Relaxed structures from a DFT study of interstitial H near the interface of HfO2 on Ga-terminated GaAs(001)

They can include metastable forms and reference structures, such as a clean host or a free molecule. Learned potentials proposed many of the starting structures, and made any amorphous part.

A periodic cell (As40Ga48H3Hf38O87, net moment 1 μB), relaxed in r2SCAN:
216
Lattice="11.3358 0 0 0 11.3358 0 0.2078 -0.655 27.7449" pbc="T T T"
Ga 3.318 10.902 0.148
Ga 8.291 0.363 0.209
Ga 5.5 8.359 0.23
Ga 5.91 2.673 0.422
Ga 11.071 3.02 0.499
Ga 2.529 5.55 0.452
Ga 0.404 8.152 0.578
Ga 8.75 5.511 0.782
As 7.189 9.787 1.511
As 4.331 1.28 1.631
As 4.224 6.882 1.735
As 1.668 9.835 1.735
As 9.911 1.33 1.778
As 1.375 4.083 1.915
As 7.164 4.132 1.927
As 10.133 7.026 2.003
Ga 0.121 11.222 3.114
Ga 5.792 11.174 3.054
Ga 2.942 2.661 3.163
Ga 5.707 5.593 3.223
Ga 2.919 8.348 3.229
Ga 8.579 8.514 3.155
Ga 8.575 2.705 3.315
Ga 0.108 5.557 3.409
As 7.138 1.242 4.606
As 1.502 1.282 4.582
As 4.322 4.124 4.604
As 7.17 7.029 4.568
As 4.365 9.806 4.561
As 10.033 9.854 4.593
As 9.98 4.125 4.714
As 1.55 6.984 4.721
Ga 8.605 -0.1 6.037
Ga 5.758 2.713 6.015
Ga 8.534 5.582 6.046
Ga 5.756 8.406 6.017
Ga 2.918 11.191 6.004
Ga 0.101 2.687 6.052
Ga 2.961 5.542 6.085
Ga 0.082 8.419 6.051
As 4.339 1.29 7.411
As 1.516 4.113 7.444
As 9.984 6.988 7.435
As 7.172 9.815 7.43
As 10.011 1.302 7.479
As 7.149 4.138 7.472
As 4.368 6.985 7.472
As 1.505 9.809 7.481
Ga 2.961 2.716 8.841
Ga 0.07 5.535 8.817
Ga 8.562 8.396 8.849
Ga 0.079 -0.115 8.91
Ga 5.754 -0.106 8.851
Ga 8.596 2.722 8.896
Ga 5.757 5.571 8.91
Ga 2.927 8.381 8.9
As 1.565 1.322 10.264
As 7.165 1.286 10.302
As 4.331 4.131 10.306
As 10.019 4.166 10.303
As 1.493 6.892 10.256
As 7.17 7.016 10.316
As 4.364 9.824 10.302
As 9.931 9.803 10.288
Ga 0.205 2.782 11.644
Ga 11.34 8.295 11.575
Ga 2.973 -0.067 11.705
Ga 5.761 2.714 11.704
Ga 2.879 5.495 11.749
Ga 8.602 5.609 11.702
Ga 8.468 -0.194 11.781
Ga 5.77 8.446 11.758
As 10.087 1.324 12.898
As 1.497 9.694 12.854
As 7.172 4.21 13.114
As 4.327 6.984 13.065
As 4.378 1.353 13.204
As 9.954 6.999 13.177
As 1.516 4.081 13.284
As 7.05 9.78 13.374
Ga 11.168 10.87 14.072
Ga 8.599 2.622 14.235
Ga 2.76 8.287 14.376
Ga 5.577 5.471 14.48
Ga 0.257 5.803 14.484
Ga 5.994 0.29 14.724
Ga 3.264 2.963 14.669
Ga 8.694 8.482 14.7
O 7.556 1.286 14.926
O 9.817 9.94 14.969
O 1.609 6.974 15.062
O 4.301 4.368 15.335
H 3.288 9.251 15.487
O 0.588 -0.16 15.748
O 9.058 2.957 16.04
O 3.137 1.999 16.21
O 5.943 6.072 16.201
O 11.107 5.42 16.273
O 8.219 7.789 16.398
O 5.843 0.771 16.549
O 10.871 8.084 16.513
O 5.478 9.076 16.793
Hf 1.672 0.885 17.047
Hf 7.837 1.453 17.009
Hf 10.48 10.169 16.958
O 0.768 2.739 17.133
Hf 1.358 6.967 17.112
O 3.432 7.222 17.133
O 8.765 -0.202 17.22
O 3.354 -0.238 17.308
Hf 10.406 3.804 17.277
Hf 4.228 5.24 17.261
Hf 6.421 7.564 17.481
O 2.191 5.112 17.599
O 1.642 8.959 17.752
Hf 3.74 9.208 17.789
Hf 9.709 7.323 17.93
Hf 4.573 1.42 17.997
O 11.368 0.275 18.199
O 4.07 3.478 18.299
O 9.255 5.295 18.307
O 6.577 2.068 18.594
O 9.178 2.329 18.581
O 5.323 6.099 18.719
Hf 1.967 3.545 18.835
O 10.296 9.145 18.762
O 0.198 6.905 18.886
O 7.892 7.816 18.935
O 2.431 1.53 19.007
O 11.26 3.823 19.204
O 4.982 8.518 19.33
O 4.925 0.151 19.472
Hf 0.886 8.959 19.651
Hf 10.587 1.137 19.859
O 2.531 7.339 20.043
O 2.718 10.07 20.024
Hf 9.629 4.692 20.19
Hf 7.64 2.138 20.286
O 8.807 0.46 20.429
Hf 4.505 6.778 20.535
O 2.27 4.604 20.551
O 0.208 10.728 20.652
O 7.708 4.129 20.832
Hf 4.852 10.018 20.792
Hf 7.925 8.042 20.876
Hf 2.333 0.46 21.087
O 0.772 1.849 21.125
O 9.712 2.747 21.109
O 9.289 6.543 21.078
O 5.036 4.771 21.286
O 6.425 6.821 21.345
O 6.751 9.686 21.325
Hf 1.438 6.384 21.471
O 0.451 8.177 21.518
O 11.149 5.055 21.559
O 9.239 9.413 21.633
O 3.523 2.188 21.663
O 6.712 1.177 21.819
O 4.358 8.359 21.967
O 4.11 -0.097 22.202
Hf 3.395 4.073 22.18
Hf 8.042 -0.367 22.252
Hf 6.677 4.971 22.422
O 3.213 6.22 22.417
Hf 11.227 3.108 22.495
Hf 11.079 9.846 22.587
O 1.603 10.783 22.737
O 9.914 0.249 23.094
Hf 10.044 6.318 23.078
O 1.638 3.863 23.191
Hf 4.74 1.486 23.334
O 7.982 6.302 23.294
O 6.361 3.082 23.541
O 0.694 6.425 23.522
O 9.889 4.263 23.575
O 10.111 8.327 23.713
Hf 4.156 7.67 23.851
O 5.572 5.696 24.037
O 7.715 10.372 24.125
O 0.284 2.059 24.19
O 3.924 3.464 24.159
O 2.978 1.164 24.468
O 6.062 8.07 24.508
O 2.292 8.335 24.547
O 4.341 9.802 24.461
Hf 2.417 10.43 24.637
O 11.482 10.235 24.737
O 5.874 0.741 24.817
Hf 10.432 0.665 25.016
Hf 2.001 2.984 25.039
O 3.35 6.153 25.222
Hf 7.385 6.582 25.245
O 9.128 2.183 25.339
Hf 7.115 2.381 25.319
O 9.621 6.331 25.269
Hf 6.178 9.908 25.298
Hf 1.402 6.585 25.416
O 7.729 4.427 25.454
Hf 9.827 4.302 25.596
O 0.61 4.565 25.587
Hf 9.905 8.784 25.619
Hf 4.781 4.742 25.684
O 7.983 8.379 26.101
O 11.436 7.925 26.545
O 9.588 10.679 26.451
O 2.377 -0.53 26.593
O 0.714 1.568 26.621
O 5.735 3.091 26.634
O 3.116 3.897 26.629
O 5.876 6.276 26.669
H 1.328 0.796 26.831
O 5.038 9.29 27.123
O 7.29 0.92 27.159
H 8.379 5.755 27.38
O 1.775 6.302 27.504
O 10.09 3.639 27.553

A periodic cell (As40Ga48H3Hf38O87, charge -1), relaxed in r2SCAN:
216
Lattice="11.3358 0 0 0 11.3358 0 0.2078 -0.655 27.7449" pbc="T T T"
Ga 8.275 0.336 0.174
Ga 3.394 10.865 0.237
Ga 5.507 8.309 0.261
H 11.205 11.325 0.256
Ga 11.119 3.021 0.355
Ga 5.949 2.759 0.497
Ga 2.501 5.527 0.476
Ga 0.415 8.169 0.594
Ga 8.686 5.53 0.802
As 10.38 0.895 1.271
As 7.172 9.796 1.555
As 4.368 1.305 1.669
As 4.22 6.854 1.764
As 1.733 9.787 1.776
As 1.32 4.069 1.931
As 7.219 4.117 2.041
As 10.126 7.038 2.007
Ga 8.872 2.507 3.094
Ga 5.818 11.222 3.131
Ga 2.924 2.667 3.166
Ga 5.73 5.588 3.225
Ga 8.598 8.534 3.172
Ga 0.209 11.186 3.165
Ga 2.948 8.319 3.263
Ga 0.067 5.557 3.449
As 1.493 1.322 4.625
As 7.196 1.338 4.585
As 4.311 4.141 4.609
As 7.165 7.059 4.588
As 4.361 9.825 4.587
As 10.03 9.894 4.617
As 9.914 4.136 4.718
As 1.537 6.992 4.74
Ga 2.922 -0.112 6.024
Ga 8.57 -0.045 6.031
Ga 5.764 2.714 5.998
Ga 5.762 8.443 6.031
Ga 0.067 2.765 6.052
Ga 2.948 5.552 6.092
Ga 8.556 5.622 6.056
Ga 0.071 8.442 6.062
As 4.338 1.324 7.429
As 7.176 9.849 7.446
As 10.011 1.332 7.482
As 1.511 4.136 7.466
As 7.145 4.169 7.469
As 4.365 7.008 7.477
As 9.979 7.032 7.467
As 1.498 9.839 7.492
Ga 5.753 -0.072 8.848
Ga 2.957 2.741 8.848
Ga 0.071 5.572 8.82
Ga 0.072 -0.079 8.918
Ga 8.594 2.756 8.887
Ga 5.759 5.595 8.912
Ga 2.921 8.405 8.898
Ga 8.563 8.439 8.864
As 7.161 1.321 10.297
As 1.563 1.352 10.274
As 4.325 4.163 10.305
As 10.017 4.2 10.297
As 1.489 6.924 10.262
As 7.175 7.043 10.319
As 9.928 9.841 10.302
As 4.361 9.854 10.291
Ga 0.198 2.815 11.646
Ga 11.342 8.332 11.583
Ga 2.961 -0.053 11.708
Ga 5.765 2.758 11.696
Ga 8.604 5.634 11.711
Ga 5.76 8.467 11.746
Ga 8.474 -0.143 11.784
Ga 2.882 5.531 11.751
As 10.088 1.364 12.905
As 1.498 9.711 12.873
As 7.172 4.239 13.123
As 4.331 7.01 13.063
As 4.374 1.395 13.175
As 9.957 7.033 13.181
As 1.502 4.132 13.277
As 7.045 9.812 13.345
Ga 11.151 10.889 14.064
Ga 8.598 2.653 14.248
Ga 2.78 8.308 14.398
Ga 5.579 5.508 14.491
Ga 0.259 5.859 14.522
Ga 3.259 3.007 14.649
Ga 6.001 0.339 14.675
Ga 8.674 8.514 14.701
O 7.59 1.278 14.906
O 9.795 9.968 14.953
O 1.65 6.979 15.092
O 4.296 4.404 15.319
H 3.347 9.272 15.465
O 0.557 -0.127 15.73
O 9.033 2.989 16.046
O 3.12 2.046 16.177
O 5.949 6.096 16.205
O 11.078 5.465 16.288
O 8.217 7.818 16.386
O 5.818 0.845 16.476
O 10.914 8.131 16.494
O 5.497 9.125 16.835
Hf 1.65 0.929 17.015
Hf 7.822 1.465 17.012
Hf 10.47 10.19 16.952
O 0.762 2.777 17.122
O 3.314 -0.212 17.157
O 8.747 -0.186 17.207
Hf 1.427 7.018 17.154
O 3.494 7.264 17.19
Hf 10.399 3.83 17.287
Hf 4.234 5.251 17.275
Hf 6.389 7.58 17.522
O 2.202 5.137 17.635
O 1.699 8.989 17.792
Hf 9.731 7.328 17.884
Hf 3.795 9.337 17.883
Hf 4.545 1.384 17.951
O 11.367 0.292 18.181
O 4.075 3.47 18.281
O 9.253 5.314 18.312
O 6.539 1.971 18.632
O 9.16 2.345 18.559
O 5.355 6.041 18.734
O 10.297 9.16 18.742
Hf 1.984 3.546 18.864
O 0.207 6.939 18.87
O 7.918 7.792 18.914
O 2.478 1.522 18.951
O 4.905 -0.181 19.165
O 11.259 3.848 19.195
O 5.029 8.433 19.353
Hf 0.876 8.963 19.669
Hf 10.592 1.144 19.843
O 2.712 10.064 20.043
O 2.54 7.318 20.062
Hf 9.616 4.705 20.196
Hf 7.651 2.125 20.294
O 8.828 0.455 20.41
Hf 4.519 6.737 20.549
O 2.287 4.586 20.58
O 0.21 10.746 20.666
O 7.71 4.116 20.839
Hf 4.87 9.974 20.796
Hf 7.923 8.035 20.858
O 0.806 1.885 21.035
O 9.725 2.745 21.088
O 9.266 6.528 21.111
Hf 2.296 0.424 21.151
O 6.779 9.697 21.235
O 5.039 4.739 21.314
O 6.441 6.796 21.369
O 11.153 5.086 21.539
Hf 1.449 6.384 21.499
O 0.459 8.179 21.523
O 9.255 9.387 21.614
O 3.488 2.171 21.709
O 6.724 1.158 21.79
O 4.381 8.34 21.96
O 4.156 -0.08 22.136
Hf 8.067 -0.387 22.245
Hf 3.403 4.05 22.245
Hf 11.265 3.129 22.445
O 3.229 6.209 22.437
Hf 6.68 4.939 22.454
Hf 11.068 9.85 22.629
O 1.618 10.742 22.753
Hf 10.036 6.299 23.102
O 9.877 0.163 23.167
O 1.636 3.897 23.225
O 7.975 6.254 23.348
Hf 4.734 1.452 23.396
O 0.684 6.432 23.531
O 6.379 3.032 23.574
O 9.921 4.238 23.563
O 10.099 8.32 23.728
Hf 4.132 7.636 23.858
O 0.353 1.939 23.973
O 7.566 10.202 23.994
O 5.565 5.607 24.065
O 3.921 3.398 24.198
O 4.344 9.768 24.416
O 2.998 1.1 24.492
O 2.289 8.299 24.55
O 6.002 7.965 24.595
Hf 2.411 10.387 24.72
O 11.513 10.224 24.789
O 5.91 0.708 24.861
Hf 10.553 0.708 25.123
Hf 1.919 2.908 25.076
O 3.334 6.127 25.236
O 9.152 2.169 25.3
O 9.636 6.288 25.29
Hf 7.386 6.514 25.306
Hf 6.151 9.836 25.287
Hf 7.135 2.355 25.361
Hf 1.387 6.564 25.434
O 7.764 4.389 25.514
Hf 9.856 4.25 25.602
O 0.607 4.571 25.58
Hf 9.892 8.773 25.626
Hf 4.739 4.695 25.714
O 7.979 8.329 26.116
O 9.401 10.676 26.284
O 0.555 1.819 26.393
O 11.429 7.923 26.566
O 2.526 10.637 26.627
O 5.731 3.082 26.66
O 3.076 3.866 26.659
O 5.854 6.219 26.715
O 5.087 9.25 27.173
O 7.337 0.998 27.252
H 8.299 5.843 27.457
O 1.759 6.284 27.525
O 10.044 3.67 27.595

A periodic cell (As40Ga48H3Hf38O87, charge +1), relaxed in r2SCAN:
216
Lattice="11.3358 0 0 0 11.3358 0 0.2078 -0.655 27.7449" pbc="T T T"
Ga 8.351 0.352 0.226
Ga 3.403 10.828 0.238
Ga 5.529 8.294 0.268
Ga 5.947 2.659 0.42
Ga 11.111 3.037 0.363
Ga 2.536 5.542 0.447
Ga 0.411 8.14 0.571
Ga 8.727 5.553 0.748
As 7.211 9.774 1.528
As 4.357 1.288 1.646
As 9.961 1.376 1.743
As 1.672 9.823 1.738
As 4.221 6.865 1.756
As 1.37 4.067 1.892
As 7.18 4.138 1.915
As 10.136 7.027 2.001
Ga 5.814 11.167 3.072
Ga 0.13 11.253 3.094
Ga 2.93 2.663 3.165
Ga 5.718 5.58 3.221
Ga 2.929 8.342 3.239
Ga 8.596 8.51 3.17
Ga 8.6 2.715 3.288
Ga 0.115 5.545 3.393
As 1.506 1.281 4.589
As 7.161 1.256 4.596
As 4.324 4.119 4.599
As 7.173 7.024 4.571
As 4.369 9.806 4.567
As 10.05 9.87 4.58
As 9.985 4.127 4.712
As 1.546 6.981 4.717
Ga 8.611 -0.097 6.032
Ga 5.758 2.705 6.012
Ga 8.542 5.582 6.048
Ga 0.079 8.419 6.046
Ga 5.758 8.404 6.019
Ga 2.923 11.191 6.011
Ga 0.1 2.693 6.052
Ga 2.955 5.538 6.081
As 4.336 1.294 7.412
As 1.513 4.115 7.443
As 9.979 6.995 7.433
As 7.172 9.818 7.422
As 10.011 1.304 7.479
As 7.147 4.139 7.472
As 4.362 6.983 7.472
As 1.498 9.812 7.481
Ga 5.752 -0.104 8.842
Ga 2.952 2.718 8.842
Ga 11.4 5.54 8.809
Ga 8.551 8.397 8.846
Ga 0.069 -0.114 8.919
Ga 8.589 2.722 8.898
Ga 5.746 5.567 8.917
Ga 2.916 8.38 8.9
As 1.478 6.894 10.249
As 1.553 1.327 10.264
As 7.149 1.289 10.296
As 4.317 4.128 10.308
As 10.008 4.175 10.29
As 7.158 7.019 10.312
As 4.356 9.831 10.286
As 9.909 9.807 10.285
Ga 0.177 2.781 11.646
Ga 11.325 8.301 11.568
Ga 2.955 -0.073 11.706
Ga 5.748 2.714 11.713
Ga 2.866 5.502 11.748
Ga 8.581 5.604 11.701
Ga 8.453 -0.178 11.788
Ga 5.75 8.448 11.756
As 1.476 9.694 12.846
As 10.056 1.338 12.913
As 7.15 4.21 13.12
As 4.302 6.995 13.06
As 4.359 1.351 13.206
As 9.934 7.006 13.159
As 1.493 4.088 13.27
As 7.018 9.801 13.365
Ga 11.153 10.879 14.063
Ga 8.547 2.609 14.262
Ga 2.736 8.295 14.384
Ga 5.543 5.477 14.473
Ga 0.227 5.807 14.481
Ga 3.239 2.968 14.671
Ga 8.675 8.504 14.675
Ga 5.942 0.295 14.776
O 9.796 9.956 14.95
O 7.508 1.275 14.957
O 1.588 6.967 15.047
O 4.264 4.381 15.327
H 3.261 9.266 15.481
O 0.584 -0.163 15.73
O 9.004 2.951 16.055
O 3.123 1.989 16.2
O 5.896 6.098 16.186
O 11.055 5.42 16.26
O 8.176 7.803 16.355
O 10.838 8.082 16.471
O 5.802 0.764 16.606
O 5.405 9.112 16.853
Hf 10.47 10.157 16.944
Hf 1.654 0.889 17.03
Hf 7.811 1.432 17.05
O 0.729 2.733 17.119
Hf 1.32 6.977 17.099
O 3.389 7.239 17.147
O 8.752 -0.215 17.216
Hf 10.368 3.795 17.277
Hf 4.202 5.264 17.259
O 3.341 -0.231 17.383
Hf 6.386 7.596 17.462
O 2.164 5.117 17.571
O 1.575 8.967 17.742
Hf 9.669 7.304 17.879
Hf 3.659 9.2 17.881
Hf 4.529 1.44 18.07
O 11.365 0.256 18.191
O 4.064 3.491 18.282
O 9.215 5.288 18.304
O 9.154 2.315 18.585
O 6.546 1.954 18.684
O 5.298 6.14 18.714
O 10.23 9.124 18.728
Hf 1.926 3.584 18.829
O 0.159 6.91 18.854
O 7.867 7.801 18.899
O 2.401 1.579 18.976
O 11.25 3.873 19.184
O 4.986 8.574 19.384
Hf 0.808 8.954 19.654
O 4.6 0.352 19.772
Hf 10.59 1.089 19.87
O 2.554 7.312 20.039
O 2.672 10.025 19.984
Hf 9.619 4.713 20.191
Hf 7.65 2.125 20.343
O 8.797 0.456 20.472
O 2.287 4.578 20.569
Hf 4.522 6.788 20.556
O 11.412 10.672 20.626
Hf 7.926 8.072 20.839
Hf 2.501 0.534 20.948
O 7.723 4.121 20.859
Hf 4.852 10.005 20.884
O 0.831 1.818 21.066
O 9.753 2.746 21.087
O 9.251 6.546 21.093
O 5.07 4.794 21.289
O 6.765 9.734 21.28
O 6.445 6.86 21.385
O 11.167 5.105 21.524
Hf 1.471 6.389 21.492
O 0.432 8.151 21.512
O 3.625 2.188 21.685
O 9.225 9.387 21.673
O 6.712 1.17 21.885
O 4.365 8.375 22.012
Hf 3.439 4.079 22.201
Hf 8.075 -0.376 22.311
O 4.089 -0.156 22.368
Hf 11.3 3.134 22.422
Hf 6.711 4.999 22.44
O 3.262 6.22 22.426
Hf 11.087 9.881 22.591
O 1.634 10.773 22.576
Hf 10.067 6.344 23.072
O 9.917 0.198 23.167
O 1.682 3.896 23.189
Hf 4.812 1.504 23.364
O 8.014 6.285 23.357
O 9.947 4.269 23.528
O 0.72 6.427 23.524
O 6.423 3.101 23.579
O 10.171 8.348 23.746
Hf 4.218 7.623 23.899
O 0.339 2.048 24.057
O 5.588 5.671 24.059
O 7.71 10.261 24.131
O 3.958 3.433 24.175
Hf 2.526 10.455 24.369
O 3.001 1.148 24.504
O 2.347 8.335 24.508
O 4.421 9.744 24.509
O 6.107 8.012 24.604
O 0.312 10.298 24.715
O 5.943 0.732 24.833
Hf 10.612 0.706 25.121
Hf 1.977 2.959 25.059
O 3.376 6.143 25.249
O 9.198 2.167 25.331
Hf 7.191 2.374 25.33
O 9.679 6.31 25.29
Hf 7.447 6.539 25.32
Hf 6.228 9.87 25.346
Hf 1.433 6.613 25.403
Hf 9.909 4.27 25.548
O 7.808 4.407 25.516
O 0.662 4.579 25.574
Hf 9.928 8.792 25.637
Hf 4.795 4.701 25.697
O 8.041 8.353 26.169
O 2.537 -0.611 26.539
O 0.664 1.68 26.499
O 11.479 7.955 26.548
O 9.649 10.676 26.458
O 5.779 3.066 26.638
O 3.139 3.875 26.648
O 5.89 6.232 26.709
H 1.956 0.135 26.783
O 7.325 0.879 27.184
O 5.048 9.233 27.193
H 8.288 5.893 27.465
O 1.787 6.298 27.506
O 10.093 3.715 27.55

A periodic cell (As40Ga48H3Hf38O87, charge +1), relaxed in r2SCAN:
216
Lattice="11.3358 0 0 0 11.3358 0 0.2078 -0.655 27.7449" pbc="T T T"
Ga 3.309 10.852 0.106
Ga 5.541 8.333 0.246
Ga 8.328 0.414 0.265
Ga 5.894 2.681 0.412
Ga 11.08 3.098 0.391
Ga 2.456 5.638 0.421
Ga 0.348 8.223 0.607
Ga 8.65 5.593 0.746
As 7.177 9.828 1.548
As 4.283 1.291 1.583
As 4.167 6.937 1.726
As 9.936 1.434 1.768
As 1.649 9.875 1.758
As 1.339 4.143 1.892
As 7.113 4.173 1.911
As 10.063 7.079 1.985
Ga 0.096 -0.048 3.105
Ga 2.897 2.696 3.13
Ga 5.746 11.213 3.053
Ga 5.653 5.627 3.204
Ga 2.884 8.385 3.248
Ga 8.55 8.566 3.186
Ga 8.549 2.763 3.293
Ga 0.065 5.603 3.385
As 1.476 1.329 4.581
As 7.111 1.291 4.586
As 4.281 4.15 4.585
As 7.124 7.06 4.562
As 4.33 9.847 4.569
As 10.016 9.91 4.592
As 9.942 4.177 4.706
As 1.505 7.017 4.72
Ga 2.889 -0.1 6.01
Ga 8.567 -0.059 6.03
Ga 0.065 2.736 6.043
Ga 5.724 2.745 6.007
Ga 8.5 5.624 6.047
Ga 5.722 8.441 6.019
Ga 2.915 5.565 6.076
Ga 0.047 8.458 6.055
As 4.31 1.329 7.413
As 1.481 4.143 7.445
As 9.948 7.027 7.435
As 7.142 9.848 7.424
As 9.981 1.339 7.471
As 7.117 4.171 7.47
As 4.329 7.01 7.466
As 1.473 9.848 7.483
Ga 5.727 -0.073 8.845
Ga 2.927 2.747 8.844
Ga 11.372 5.57 8.811
Ga 11.378 -0.081 8.917
Ga 8.565 2.753 8.897
Ga 5.72 5.598 8.915
Ga 2.891 8.409 8.9
Ga 8.526 8.429 8.851
As 7.133 1.313 10.298
As 1.534 1.351 10.266
As 4.3 4.153 10.307
As 9.989 4.197 10.294
As 1.457 6.919 10.25
As 7.14 7.043 10.315
As 9.892 9.833 10.288
As 4.338 9.853 10.288
Ga 0.162 2.803 11.65
Ga 11.309 8.326 11.574
Ga 2.939 -0.051 11.707
Ga 5.734 2.739 11.712
Ga 2.852 5.525 11.748
Ga 8.566 5.626 11.707
Ga 8.44 -0.156 11.795
Ga 5.734 8.469 11.761
As 10.049 1.356 12.921
As 1.468 9.71 12.852
As 7.141 4.228 13.126
As 4.292 7.01 13.064
As 4.354 1.369 13.203
As 9.925 7.021 13.169
As 1.488 4.106 13.27
As 7.014 9.811 13.372
Ga 11.145 10.892 14.071
Ga 8.545 2.631 14.271
Ga 2.732 8.311 14.392
Ga 5.538 5.495 14.481
Ga 0.229 5.824 14.486
Ga 3.234 2.977 14.672
Ga 8.666 8.509 14.695
Ga 5.946 0.31 14.767
O 7.515 1.285 14.955
O 9.8 9.953 14.959
O 1.588 6.982 15.062
O 4.262 4.389 15.329
H 3.271 9.276 15.483
O 0.581 -0.162 15.738
O 9.008 2.957 16.069
O 3.117 1.986 16.192
O 5.904 6.104 16.195
O 11.077 5.412 16.264
O 8.188 7.811 16.385
O 10.845 8.077 16.5
O 5.812 0.766 16.598
O 5.42 9.104 16.859
Hf 1.671 0.874 17.039
Hf 10.476 10.156 16.952
Hf 7.82 1.43 17.05
O 0.737 2.717 17.136
Hf 1.338 6.969 17.115
O 8.757 -0.221 17.224
O 3.406 7.235 17.154
Hf 10.386 3.798 17.28
Hf 4.212 5.256 17.265
O 3.358 -0.245 17.369
Hf 6.396 7.594 17.488
O 2.174 5.109 17.585
O 1.599 8.964 17.746
Hf 9.68 7.313 17.915
Hf 3.684 9.198 17.897
Hf 4.549 1.426 18.07
O 11.38 0.242 18.203
O 4.072 3.481 18.284
O 9.224 5.29 18.312
O 9.173 2.28 18.6
O 6.569 1.964 18.678
O 5.32 6.118 18.72
Hf 1.939 3.554 18.829
O 10.252 9.136 18.753
O 0.175 6.911 18.882
O 7.879 7.822 18.936
O 2.435 1.552 18.983
O 11.255 3.875 19.183
O 5.04 8.554 19.385
O 4.705 0.29 19.712
Hf 0.832 8.963 19.652
Hf 10.596 1.079 19.877
O 2.584 7.289 20.006
O 2.71 10.015 19.996
Hf 9.624 4.696 20.195
Hf 7.67 2.094 20.348
O 8.82 0.416 20.526
O 2.285 4.549 20.568
Hf 4.538 6.767 20.551
O 0.154 10.691 20.645
O 7.729 4.096 20.868
Hf 7.936 8.071 20.879
Hf 4.895 10.001 20.881
Hf 2.467 0.484 21.006
O 0.838 1.83 21.051
O 9.758 2.731 21.088
O 9.261 6.545 21.108
O 5.065 4.768 21.295
Hf 1.47 6.376 21.446
O 6.462 6.827 21.395
O 11.163 5.079 21.523
O 0.486 8.167 21.507
O 6.769 9.693 21.457
O 3.626 2.156 21.712
O 9.249 9.407 21.691
O 6.756 1.141 21.887
O 4.362 8.352 21.985
Hf 3.426 4.054 22.206
O 4.129 -0.158 22.327
Hf 8.12 -0.376 22.391
Hf 11.301 3.103 22.436
Hf 6.704 4.963 22.438
O 3.254 6.202 22.402
O 1.651 -0.528 22.65
Hf 11.133 9.885 22.606
Hf 10.067 6.31 23.072
O 9.938 0.236 23.166
O 1.676 3.882 23.198
Hf 4.812 1.457 23.372
O 8.021 6.224 23.378
O 0.725 6.389 23.481
O 6.411 3.063 23.591
O 9.964 4.24 23.552
O 10.222 8.295 23.715
Hf 4.201 7.613 23.854
O 0.429 1.97 24.023
O 5.592 5.636 24.074
O 3.94 3.427 24.183
O 8.036 10.027 24.311
O 2.317 8.305 24.439
O 6.123 7.982 24.519
O 4.422 9.712 24.492
Hf 2.514 10.433 24.534
O 3.115 1.112 24.586
O 6.142 0.58 24.684
O 0.236 10.296 24.709
Hf 1.97 2.948 25.074
Hf 10.661 0.741 25.174
O 3.332 6.124 25.205
O 9.215 2.174 25.311
Hf 7.211 2.342 25.33
O 9.679 6.316 25.333
Hf 7.404 6.458 25.329
Hf 1.422 6.615 25.335
Hf 6.226 9.789 25.34
Hf 9.564 8.971 25.448
O 7.805 4.375 25.547
Hf 9.925 4.276 25.574
O 0.665 4.584 25.555
Hf 4.758 4.673 25.698
O 7.896 8.284 26.263
H 0.689 9.079 26.444
O 9.64 -0.607 26.513
O 0.576 1.836 26.483
O 11.464 8.269 26.512
O 2.346 10.401 26.51
O 5.726 3.015 26.58
O 3.101 3.916 26.673
O 5.826 6.223 26.698
O 5.114 9.281 27.137
O 7.323 0.947 27.191
H 8.193 5.929 27.473
O 1.646 6.372 27.452
O 10.048 3.771 27.581
